Calculated properties

compound, symmetry, case, functional, result
triclinic C₈H₁₀FNO, P1̄, -, rVV10, softest optical mode frequency at q = 0 (negative if unstable) 72.16 cm⁻¹
trigonal MnRh₃Ga₂, P3̄m1, udud magnetic order, DFT-r2SCAN, magnetic moment 0.0 μB per atom